First-principles data

Task: estimate the HSE06 result for arsenic replacing silicon next to hydrogen in an interstitial position (As_Si–H_i) in quartz (silicon dioxide) (space group P3_221, #154) (charge +1, spin 1/2, about C1 symmetry, nucleus: As with 4 O at 1.71 to 2.20 Å, part of the defect and with the most spin) (remark: this charge is never the stable one; the isotropic part lacks core polarization; in a test radical the isotropic part was over 25% off the all-electron value).
Answer: isotropic ⁷⁵As hyperfine coupling a 4126 MHz and axial ⁷⁵As hyperfine coupling b (A∥ = a + 2b) 114 MHz

Task: estimate the PBEsol on HSE06 geometries result for arsenic replacing silicon next to a silicon vacancy defect (As_Si–Vac_Si) in 4H-carborundum (space group P6_3mc, #186) (4H polytype, charge -2, spin 1/2, on the quasi-cubic site of Si and the quasi-cubic site of Si, about C1 symmetry, nucleus: As with 4 C at 1.81 to 1.96 Å, part of the defect, 4.87 Å from the atom with the most spin) (remark: the isotropic part lacks core polarization; in a test radical the isotropic part was over 25% off the all-electron value).
Answer: isotropic ⁷⁵As hyperfine coupling a 4.62 MHz and axial ⁷⁵As hyperfine coupling b (A∥ = a + 2b) 0.73 MHz

Task: estimate the PBEsol on HSE06 geometries result for Ga on As's site in zinc-blende GaAs (space group F-43m) (charge -1, spin 1/2, about C3v symmetry, nucleus: As with 4 Ga at 2.44 to 2.48 Å, 3.95 Å from the atom with the most spin, mean of 3 alike) (remark: the isotropic part lacks core polarization; in a test radical the isotropic part was over 25% off the all-electron value).
Answer: isotropic ⁷⁵As hyperfine coupling a 31.0 MHz and axial ⁷⁵As hyperfine coupling b (A∥ = a + 2b) 13.3 MHz

Q: What does PBEsol on HSE06 geometries give for arsenic replacing oxygen (As_O) in baddeleyite (zirconium oxide) (charge +2, spin 1/2, on the O site with 3 Zr at a mean 2.09 Å, about C1 symmetry, nucleus: As with 1 O at 1.90 Å and 3 Zr at 2.58 to 2.86 Å, part of the defect and with the most spin) (remark: this charge is never the stable one; the isotropic part lacks core polarization; in a test radical the isotropic part was over 25% off the all-electron value)?
A: The isotropic ⁷⁵As hyperfine coupling a is 180 MHz and the axial ⁷⁵As hyperfine coupling b (A∥ = a + 2b) is 186 MHz.